Calculated properties

## Pd₄Cu₃As [I4/mmm, no. 139], neutral Pd-on-Cu antisite defect (next to 1 As, 5 Cu and 8 Pd), supercell of 32 atoms
r²SCAN+D3(BJ)-ATM results
density of electronic states g(E) within roughly 0.4 eV on either side of the Fermi level: 0.394 states/eV per atom

## Rh₂NiAl [Fm3̄m, no. 225], Ni-site Pt, sublattice concentration 1/8
DFT-PBEsol results
density of electronic states g(E) within roughly 0.4 eV on either side of the Fermi level: 1.093 states/eV per atom
spin polarization around the Fermi energy: -34.89 %
net spin magnetization integrated over the cell: 12.79 Bohr magnetons
highest spin moment of any atom: 0.937 Bohr magnetons

## L12 Pt₃In
rev-vdW-DF2 results
density of electronic states g(E) within roughly 0.4 eV on either side of the Fermi level: 0.680 states/eV per atom

## Ba₃Fe₂InO₉ [P3̄m1, no. 164], Fe-site Zn, sublattice concentration 1/4
r²SCAN+rVV10 results
density of electronic states g(E) within roughly 0.4 eV on either side of the Fermi level: 0.293 states/eV per atom
spin polarization around the Fermi energy: -35.48 %
net spin magnetization integrated over the cell: 10.74 Bohr magnetons
highest spin moment of any atom: 2.762 Bohr magnetons

## Ta₃NbCr₄B₈ [Cm, no. 8]
DFT-PBEsol results
density of electronic states g(E) within roughly 0.4 eV on either side of the Fermi level: 0.539 states/eV per atom
mixing enthalpy with respect to Amm2 NbCrB₂ and Amm2 TaCrB₂: -0.430 meV per atom

## Ti₄WAl₂C₃ [R3m, no. 160], neutral missing W atom, supercell of 40 atoms
DFT-r2SCAN results
density of electronic states g(E) within roughly 0.4 eV on either side of the Fermi level: 0.336 states/eV per atom

## CrRhNi₂ [P4/mmm, no. 123]
DFT-PBEsol results
density of electronic states g(E) within roughly 0.4 eV on either side of the Fermi level: 1.224 states/eV per atom
spin polarization around the Fermi energy: 48.90 %
highest spin moment of any atom: 1.798 Bohr magnetons

## Cu₂GeS₂Se [Imm2, no. 44]
vdW-DF2 results
density of electronic states g(E) within roughly 0.4 eV on either side of the Fermi level: 0.113 states/eV per atom

## TiMnFe₂Ir₂Al₂ [P4̄m2, no. 115]
DFT-PBEsol results
density of electronic states g(E) within roughly 0.4 eV on either side of the Fermi level: 0.499 states/eV per atom
spin polarization around the Fermi energy: 76.17 %
highest spin moment of any atom: 2.750 Bohr magnetons

## GeTe [Fmmm, no. 69]
rVV10 results
remark: doubtful: it relaxed to a cell whose proportions differ from the given one's by over 8%
density of electronic states g(E) within roughly 0.4 eV on either side of the Fermi level: 0.249 states/eV per atom

## Ca₅Ir₂Bi [Fmmm, no. 69], neutral Ir-on-Ca antisite defect (14-fold site), supercell of 32 atoms
N12 results
density of electronic states g(E) within roughly 0.4 eV on either side of the Fermi level: 0.557 states/eV per atom

## Zr₂PdAu [P4/mmm, no. 123], Au-site Cd, sublattice concentration 1/8
DFT-PBEsol results
density of electronic states g(E) within roughly 0.4 eV on either side of the Fermi level: 0.969 states/eV per atom

## Pt₈ZrSn₇ [C2/m, no. 12], close dopant pair
DFT-HSE06 results
density of electronic states g(E) within roughly 0.4 eV on either side of the Fermi level: 0.300 states/eV per atom

## La2Pd4Zn3In [P-4m2], neutral Pd vacancy (site 2 of 3), 30-atom cell
DFT-HSE06 results
density of electronic states g(E) within roughly 0.4 eV on either side of the Fermi level: 0.495 states/eV per atom

## MgHfPt₁₄ [P4/mmm, no. 123], neutral missing Pt atom (site 1 of 5), supercell of 32 atoms
DFT-HSE06 results
density of electronic states g(E) within roughly 0.4 eV on either side of the Fermi level: 0.777 states/eV per atom

## CaPtAs [P6̄m2, no. 187], neutral missing Ca atom, supercell of 24 atoms
DFT-r2SCAN results
remark: doubtful
density of electronic states g(E) within roughly 0.4 eV on either side of the Fermi level: 0.431 states/eV per atom